r2SCAN on HSE06 geometries predicts that the F$_{O}$–Ti$_{Zr}$ complex in m-ZrO$_{2}$ (charge -1, spin 1, on the O site with 3 Zr at a mean 2.09 Å, about C1 symmetry, nucleus: Ti with 6 O at 2.14 to 2.29 Å and 1 F at 2.20 Å, part of the defect and with the most spin) (remark: transition-metal guests' couplings missed their lab check; the orbital term is left out, and may be large; in a test radical the isotropic part was over 25% off the all-electron value) has a ⁴⁷Ti anisotropic hyperfine coupling b (A∥ = a + 2b) of -2.32 MHz. r2SCAN with HSE06 band edges gives an Ir$_{Ta}$ center in orthorhombic Ta$_{3}$N$_{5}$ (Cmcm) (8f position, CN = 6 (N), average neighbour distance 2.09 Å) (remark: a charge may not be stable; such peaks were too low in GaN) an emission maximum assuming radiative electron capture by a center of charge 0 of 0.72 eV. harmonic transition-state theory on RPBE//rev-vdW-DF2 predicts that the reaction Rh(cyclo[CH2CH2CHCHCH2CHCHCH])(EtCp)* → Rh(EtCp)* + cyclo[CH2CH2CHCHCH2CHCHCH]* on Rh(100) (remark: a bond is so stretched that an adsorbate may be little more than its pieces; close to its periodic image, so may depend on the cell's size; the barrier may be far too high, as the path may not begin at the reactant's lowest pose; the path may not begin at the reactant's pose; DFT didn't follow the whole path; the saddle is mainly another motion than the bond's breaking) has a log10 of the forward rate constant in s⁻¹ at 200 °C of 0.1, a log10 of the forward rate constant in s⁻¹ at 300 °C of 2.1 and a log10 of the forward rate constant in s⁻¹ at 400 °C of 3.6. r²SCAN predicts that an O atom (bonded to 1 In and 2 Zn; 3.77 Å from the defect) at an O vacancy holding two H (charge +2; as one H on metal and a hydroxyl; the missing O was bonded to 4 In; nearest metals In at 2.2 Å, In at 2.2 Å, In at 2.5 Å, Zn at 3.0 Å and In at 3.1 Å) in amorphous multicomponent oxide with In, Ga and Zn cations in a mole ratio of 2:1:3 (remark: not checked against measurements; a learned potential made the glass; includes a lasting rearrangement of the glass; without the cell's charged background, about 0.2 eV higher per unit of positive charge; with the core hole its sign may differ) has an initial-state ΔBE(O 1s) vs. the O mean in the defect-free film of -0.16 eV and a defect-induced initial-state shift in the O 1s binding energy of the same atom of -0.03 eV. r2SCAN+rVV10 gives the reaction Si-N-H* + AlCl3 → Si-N-AlCl2* + HCl (next cycle's ligand exchange; following N-H* + SiCl4 → N-SiCl3* + HCl and then N-SiCl3* + NH3 → N-SiCl2(NH2)* + HCl and then N-SiCl2(NH2)* + NH3 → N-SiCl(NH2)2* + HCl and then N-SiCl(NH2)2* + NH3 → N-Si(NH2)3* + HCl; the grafted Si is bonded to one NH of the surface) on β-Si$_{3}$N$_{4}$(0001) terminated with 6.0 NH$_{2}$ and 6.0 NH groups per nm² (cell area 1.50 nm²) a calculated electronic gap of the thin slab model with its surface states prior to the reaction step of 3.65 eV, a calculated thin-slab E$_{g}$ at the TS including surface states of 4.20 eV and a calculated thin-slab band gap including surface states after the reaction and removal of any gaseous product of 4.11 eV. HSE06 gives a Hg$_{Ti}$ center in rutile TiO$_{2}$ (overall spin moment 0 μB when the defect charge is +2, 1 μB when it is +1) (remark: one charge is never the lowest (negative U); depends on the cell's size) a double donor level (+2/+1) above E$_{v}$ of 0.91 eV and a double donor level (+2/+1) below E$_{c}$ of 2.51 eV. r2SCAN+rVV10 gives La,P-codoped polar orthorhombic HfO$_{2}$ (Pca2₁) with 3.12% La and 3.12% P on the cation sites (zero stress, one Hf$_{30}$LaPO$_{64}$ special quasirandom structure (SQS)) (remark: not checked against measurements) a lattice parameter a of 5.252 Å, a cell length b of 5.034 Å and a unit-cell parameter c of 5.082 Å. r2SCAN with semicore states gives a Ga atom (bonded to 5 O at 1.87 to 2.03 Å) in amorphous In-Ga-O with In:Ga = 2:1 (pristine, quenched model 5) (remark: such values missed their lab check; a learned potential made the glass) a C_Q (e²qQ/h) of ⁷¹Ga of -22.2 MHz. HISS + one-dimensional multiphonon theory with HSE06 coupling gives the B$_{Ge}$–N$_{Ge}$ complex in Ge (overall spin moment 2 μB when the defect charge is -2, 1 μB when it is -3) (remark: one charge is never the lowest (negative U); the spin is unsure; it has rearranged away from the named sites; the pair isn't bound at some charges; from an extrapolated curve; other routes probably dominate; depends on where the coupling is taken; such values missed their lab check badly, and real capture can be far faster) a hole-capture cross section of the -3 charge state at 300 K, direct multiphonon process of 8.7e-21 cm². r2SCAN+rVV10 predicts that the reaction Si-H* + InMe3 → Si-InMe2* + CH4 (ligand exchange on a hydrogen-ended surface) on Si$_{0.5}$Ge$_{0.5}$ (100) (2x1, H termination, 1 H/dimer atom) (1.22 nm² supercell) (remark: not checked against measurements; one random arrangement of the alloy) has an E$_{ads}$ of the unreacted molecule (negative = bound) of -0.53 eV, a ΔE$_{rxn}$ from the separated reactants to the separated products of -1.26 eV, a reaction energy from separated reactants to adsorbed products, before desorption of -1.43 eV and an E$_{des}$ of the gaseous product of 0.17 eV. r2SCAN+rVV10 gives a polar Pca2_1 Hf$_{0.5}$Zr$_{0.5}$O$_{2}$(001) slab between the Ta faces of two TaN(111) electrodes shorted together (8 cation planes thick, ordered alloy, rock-salt TaN strained to fit the film, abrupt single-domain model, polarization counted from cubic fluorite, with 1/2 N added for each outermost cation at its top interface, polarized toward the top interface, planes counted from the interface that the polarization points away from) (remark: not checked against measurements; an electrode reconstructed; the film became distorted at an interface) a mean QTAIM charge of the cations in cation plane 1 of 2.29 e, a mean QTAIM charge of the cations in cation plane 2 of 2.66 e, a mean QTAIM charge of the cations in cation plane 3 of 2.67 e, a mean QTAIM charge of the cations in cation plane 4 of 2.67 e, a mean QTAIM charge of the cations in cation plane 5 of 2.67 e and a mean QTAIM charge of the cations in cation plane 6 of 2.61 e. LAK on r2SCAN geometries predicts that an O atom (neighbours Ga at 1.85 Å (which has 4 O), Zn at 1.93 Å (4 O), Zn at 1.96 Å (4 O); 3.1 Å from the defect) at an O vacancy (charge 0; the missing O was bonded to 4 Zn; nearest metals Zn at 1.6 Å, Zn at 1.7 Å, Zn at 1.9 Å, Zn at 2.4 Å and Zn at 3.1 Å) in amorphous Ga-Zn oxide (Ga:Zn = 1:5) (remark: such values missed their lab check; a learned potential made the glass) has a nuclear quadrupole coupling constant C_Q of ¹⁷O of 4.57 MHz and an EFG asymmetry parameter η of 0.11.